amorphous InGaZnO4 with an areal OH density of 6.9 groups/nm², reaction O-H* + ZnEt2 → O-ZnEt* + C2H6 (first ligand exchange), 1.16 nm² cell / transition-state theory on ωB97M-V//r2SCAN+rVV10 (remark: r2SCAN+rVV10 missed its lab check on barriers; one patch of a glass that a learned potential made) / log10 of the rate constant in s⁻¹ from the adsorbed state at 100 °C 4.6 / log10 of the rate constant in s⁻¹ from the adsorbed state at 200 °C 6.3 / log10 of the rate constant in s⁻¹ from the adsorbed state at 300 °C 7.4 / log10 of the rate constant in s⁻¹ from the adsorbed state at 400 °C 8.2
α-cristobalite SiO2(101) with 4.9 single silanols per nm², band of the antisymmetric Ru-C stretch of CH bonded to two C and Ru (one mode per cell) at the reacting site after the step O-H* + RuCp2 → O-Ru(C5H5)* + CpH, 1.6 nm² cell / rev-vdW-DF2 (remark: such values missed their lab check in r2SCAN+rVV10; the product may have lower forms) / harm. freq. 466 cm-1
non-crystalline Si3N4 with 4.3 surface NH2 and 4.3 surface NH per square nanometer, reaction N-H* + MoCp2H2 → N-MoH(C5H5)2* + H2 (MoCp2H2 = bis(cyclopentadienyl)dihydridomolybdenum) at a full inhibitor layer of acetylacetone (enol) (bound by Hacac + NH2* → C5H7O2* + NH3; 3.4 per nm²), less one molecule per cell,, 1.16 nm² cell / rev-vdW-DF2//r2SCAN+rVV10 (remark: not checked against measurements; its edge-sharing tetrahedra may be unusually reactive; one patch of a glass that a learned potential made; the separated products may be too high; the slab has a lower form) / reaction energy from the separated reactants to the separated products 1.06 eV
bare Si(100), with buckled dimers (p(2×2)), reaction N2H4 → NHNH2* + H* (dissociative adsorption), 1.18 nm² cell / RPBE//r2SCAN+rVV10 (remark: not checked against measurements) / ΔE_ads of the pre-reaction complex (negative when bound) -1.09 eV / ΔE from reactants at infinite separation to product -1.42 eV / reaction energy (from the separated reactants to the product, at the best site found) -1.83 eV
clean Ru(0001), reaction Ru(EtCp)2 → C14H17Ru* + H* (by C-H scission; Ru(EtCp)2 = bis(ethylcyclopentadienyl)ruthenium) at a full inhibitor layer of C6H6 (bound by C6H6 → C6H6*; 2.5 per nm²), 1.57 nm² cell, gas at 10 Pa / transition-state theory on optB88-vdW//r2SCAN+rVV10 (remark: not checked against measurements; includes a rearrangement of the surface; the inhibitors move aside, over an unknown barrier; with estimated vibrations) / Arrhenius activation energy at 250 °C, relative to the adsorbed state 1.30 eV / log k (base 10, k in s⁻¹) for the surface reaction from the adsorbed state at 250 °C 0.3 / log10(k_rev/s⁻¹) at 250 °C 6.9 / log10 of the reaction probability per impingement at T = 250 °C -9.9
monoclinic HfO2 (P2_1/c), carbon atom occupying an oxygen lattice site (C_O), charge +1, spin 1/2, on the O site with 3 Hf at a mean 2.08 Å, about C1 symmetry / DD-PBE0 on HSE06 geometries / total net spin on carbon atoms 0.72 electrons / total net spin on hafnium atoms 0.07 electrons / total net spin on oxygen atoms 0.21 electrons
the reaction MoF5(g) + 5/2 chd(g) → Mo(s) + 5/2 C6H6(g) + 5 HF(g), chd: 1,3-cyclohexadiene / CCSD(T) with measured sublimation enthalpies / ΔH(298 K) of reaction -1.66 eV
Al7Au3Lu (R-3c), r2SCAN structure / r2SCAN with spin–orbit coupling + Boltzmann transport with a constant mean free path (remark: the same calculation in r2SCAN missed its lab check; so anisotropic that a polycrystal's value can lie far from the mean) / apparent carrier concentration from the magnitude of the mean Hall coefficient at 295 K 0.707 ×10²² cm⁻³ / Hall mobility per nanometre of carrier mean free path (T = 295 K) 2.95 cm2/V·s